First-principles data

Compound	Symmetry	Theory	Result
Y2Pd4Zn3	Cmce	r2SCAN	width of the hyperbolic frequency range 0.00 eV; ⟨ε2^inter⟩ (800–2500 nm) 50
Ba5YTe6	C2/m	r2SCAN+rVV10	density of states at the Fermi level with spin-orbit coupling 0.26 per eV per atom
(C4H10O2N)Cl·H2O	P1	r2SCAN+rVV10 shifted to the HSE06 gap	n(0) 1.57; ε∞ 2.48; real refractive index (589 nm) 1.59; optical birefringence (λ → ∞) 0.065; birefringence Δn at 589 nm 0.067; V-number 62
Cs2RbSnSb2	Ibam	r2SCAN+rVV10	R(450 nm) 37 %; R(550 nm) 33 %; R(633 nm) 27 %; R(650 nm) 27 %
MgZn6Ga6	Immm	r2SCAN	volume-specific absorption cross-section σ_abs/V of a small sphere in H₂O (400–700 nm) 4.0 μm²/μm³; volume-specific absorption cross-section σ_abs/V of a small sphere in H₂O (700–1350 nm) 1.2 μm²/μm³
SrCo2(PO4)2	P-1	r2SCAN+U	bandgap pressure coefficient αP -7.7 meV/GPa; theoretical dE_g/d ln V 0.48 eV; theoretical change in the smallest direct energy gap per unit volumetric strain -0.20 eV; d(log moment)/d(log volume) 0.02; hydrostatic bulk modulus 62.6 GPa
Y3Pt12Sn	P4/mmm	r2SCAN	worst-axis resistivity scaling figure of merit ρ0 × λ 23.3 ×10⁻¹⁶ Ω m²
Tl2CdBr3Cl	Immm	r2SCAN+rVV10	shortest Cd–Cl bond length 2.57 Å; shortest Cd–Br bond length 2.69 Å; shortest Tl–Br bond length 3.17 Å
TiV2Rh	F-43m	r2SCAN	bare plasma frequency ωpl 4.13 eV; r.m.s. Fermi speed 3.92 ×10⁵ m/s; resistivity–mean free path product (ρλ) 12.1 ×10⁻¹⁶ Ω m²; transport spin polarization Pt -43 %
Cd2PaNpO8	Cmmm	r2SCAN	Vzz(Cd) 3.53 ×10²¹ V/m²; asymmetry parameter of the electric field gradient at Cd 0.11; Vzz(Pa) 65.9 ×10²¹ V/m²; asymmetry parameter of the electric field gradient at Pa 0.30; Vzz(Np) -83.3 ×10²¹ V/m²; asymmetry parameter of the electric field gradient at Np 0.02
Er4Ni2InGe4	C2/m	r2SCAN	unscreened Drude plasma energy 2.56 eV; lowest unscreened intraband plasma energy over electric-field directions 2.13 eV; ħω of the lowest plasmon 15.47 eV; solar energy absorption of an opaque layer 49 %; daylight transmittance of a 10 nm film 23 %; width of the hyperbolic frequency range 0.00 eV
CaRhF6	P312	HSE06	theoretical smallest direct gap 2.37 eV
FrAm(SeO4)2	P-1	HSE06	theoretical smallest direct gap 3.42 eV
La5Y3O12	I212121	r2SCAN	K0 126 GPa
RbLiMgS2	I-4m2	r2SCAN	r²SCAN bandgap excluding SOC 3.87 eV
K3PaNp2O9	P-3m1	r2SCAN	CBM effective mass 16.00 mₑ